Simulation summary

Crystal  Symmetry  Case  Theory  Remark  Result  observed
V2GaC  P63/mmc  -  HSEsol  -  DOS near EF (about ±0.2 eV) 0.406 states/eV per atom  -
W3Ru4Ti  I4/mmm  on the lattice of Nb3Ru4Ti  DFT-PBEsol  -  DOS near EF (about ±0.2 eV) 0.814 states/eV per atom; modulus of rigidity (Hill average) 78.17 GPa; Hill Young's modulus EH 212.3 GPa; c11 349.4 GPa; c12 164.0 GPa; c13 224.7 GPa  -
FeS  P-6m2, hexagonal  -  LDA (VWN)  not the ground state  DOS near EF (about ±0.2 eV) 1.079 states/eV per atom; average Fermi velocity 2.593 10⁵ m/s; degree of spin polarisation around EF -31.81 %; maximum site-projected spin moment 1.956 μB  FeS (hexagonal): ordered moment = 4 μB (for Fe, neutron diffraction)
FePd4Ni4  C2/m  -2% biaxial strain in the (100) plane  DFT-r2SCAN  -  DOS near EF (about ±0.2 eV) 0.870 states/eV per atom; degree of spin polarisation around EF -73.19 %; maximum site-projected spin moment 3.429 μB; strain energy Es 10.86 meV per atom; average in-plane stress (σxx + σyy)/2 (tensile > 0) -6.827 GPa  -
LaC2  Fm-3m, cubic  at the lattice parameters of LaN2  DFT (LDA)  -  DOS near EF (about ±0.2 eV) 0.889 states/eV per atom; average Fermi velocity 5.066 10⁵ m/s  -
Hf2VIn  P4/mmm  -0.5% biaxial strain in the (001) plane  optB88-vdW  -  DOS near EF (about ±0.2 eV) 1.058 states/eV per atom; average Fermi velocity 2.891 10⁵ m/s  -
FeRhPt  I4mm  -  LDA (VWN)  not the ground state  DOS near EF (about ±0.2 eV) 1.362 states/eV per atom; average Fermi velocity 3.406 10⁵ m/s; degree of spin polarisation around EF 25.70 %; maximum site-projected spin moment 2.478 μB  -
Ni2Ru7  Immm, orthorhombic  -  DFT-HSE06  -  DOS near EF (about ±0.2 eV) 0.835 states/eV per atom  -
Ti7Bi  I4/mmm, tetragonal  -  TASK  -  DOS near EF (about ±0.2 eV) 0.995 states/eV per atom  -
UAsTe  P4/nmm, tetragonal  (001) plane strained biaxially by +4.5%, remaining dimensions unchanged  DFT-PBEsol  -  DOS near EF (about ±0.2 eV) 2.991 states/eV per atom; degree of spin polarisation around EF 90.48 %; maximum site-projected spin moment 2.112 μB; strain energy Es 55.33 meV per atom; average in-plane stress (σxx + σyy)/2 (tensile > 0) 7.246 GPa  unstrained UAsTe (UGeTe type, I4/mmm): ordered moment = 1.6 μB (for U)
Mg2AlSi2  Immm, orthorhombic  uniaxial strain ∥ [010]: +1.6%  DFT (LDA)  -  DOS near EF (about ±0.2 eV) 0.340 states/eV per atom; strain energy Es 2.513 meV per atom; σ (uniaxial, tension positive) 2.297 GPa  -
MnN2Se2  P-3m1, trigonal  -  vdW-DF2  -  DOS near EF (about ±0.2 eV) 0.256 states/eV per atom; degree of spin polarisation around EF -49.44 %; maximum site-projected spin moment 2.815 μB  -
Lu2NO  R-3m, rhombohedral  -  DFT-HSE06  -  DOS near EF (about ±0.2 eV) 0.189 states/eV per atom; average Fermi velocity 9.796 10⁵ m/s  -
B1 PuSb  -  -  TM  -  DOS near EF (about ±0.2 eV) 2.296 states/eV per atom; average Fermi velocity 0.967 10⁵ m/s; degree of spin polarisation around EF 96.37 %; maximum site-projected spin moment 4.988 μB; structural energy difference relative to the Pm-3m form 21.03 meV per atom  ordered moment = 0.75 μB (NaCl type, for Pu, ferromagnetic phase)
Hf3ZrO2Te2  P3m1, trigonal  -  DFT-HSE06  -  DOS near EF (about ±0.2 eV) 0.453 states/eV per atom  -
Sc2TiCu  P4/mmm  -1% uniaxial strain along [001]  DFT (LDA)  -  DOS near EF (about ±0.2 eV) 1.184 states/eV per atom; average Fermi velocity 2.391 10⁵ m/s  -